Calculations on the reaction OH* + FC6H4NH2 → C6H5FN* + H2O on SiOCH, modeled as methylated amorphous SiO2 with 2.8 Si-CH3 and 1.4 OH per nm² (surface cell area 1.45 nm², p = 10 Pa) with transition-state theory on optB88-vdW//r²SCAN+rVV10 (remark: r2SCAN+rVV10 missed its lab check on sticking probabilities; one patch of a glass that a learned potential made; the slab may have a lower form; with estimated vibrations) yield a log10 of the net rate per site in s⁻¹, ignoring competing reactions (150 °C) of -10.2, a log10 of the net rate per site in s⁻¹, ignoring competing reactions (250 °C) of -8.5, a log10 of the net rate per site in s⁻¹, ignoring competing reactions (350 °C) of -7.4 and a log10 of the net rate per site in s⁻¹, ignoring competing reactions (450 °C) of -6.6.
Calculations on the reaction Ru(tmm)(CO)3 → Ru(tmm)(CO)2* + CO (Ru(tmm)(CO)3 = tricarbonyl(trimethylenemethane)ruthenium) at a full inhibitor layer of HCOOH (bound by HCOOH + NH2* → CHO2* + NH3; 4.3 per nm²), less one molecule per cell, on amorphous Si3N4 film surface with NH2 and NH site densities of 4.3 and 4.3 nm⁻², respectively (surface cell area 1.16 nm², p = 10 Pa) with transition-state theory on ωB97M-V//r²SCAN+rVV10 (remark: not checked against measurements; an unconfirmed saddle; its edge-sharing tetrahedra may be unusually reactive; one patch of a glass that a learned potential made; the separated products may be too high; the slab has a lower form; with estimated vibrations) yield a log10 of the net rate per site in s⁻¹, ignoring competing reactions (150 °C) of -11.4, a log10 of the net rate per site in s⁻¹, ignoring competing reactions (250 °C) of -9.3 and a log10 of the net rate per site in s⁻¹, ignoring competing reactions (350 °C) of -7.8.